Calculated properties

1. a free-standing (010) film of 6 cation layers cut from polar orthorhombic (Pca21) ZrO2, polar axis c, 2×1 cell, bare, doped with 2 Gd for Zr and 1 O vacancy per 54 Å² cell, dopants in the second cation layer: one-shot HSE06 on r2SCAN+rVV10 orbitals and geometries (remark: not checked against measurements; the doped film is only metastable) dissolution energy of bixbyite Gd2O3 with displaced host cations forming monoclinic ZrO2 0.008 eV per Gd
2. antipolar Pbca Hf0.5Zr0.5O2 (001) slab in vacuum (6 cation layers), 10.0 × 5.2 × 5.1 Å indexing cell, Hf and Zr planes alternating, bare, 2 Hf replaced by Gd with 1 O vacancy per 53 Å², dopants in the central layers: one-shot HSE06 on r2SCAN+rVV10 orbitals and geometries (remark: not checked against measurements; the doped film is only metastable; includes a rearrangement of a face) dissolution energy of bixbyite Gd2O3 with displaced host cations forming monoclinic HfO2 0.219 eV per Gd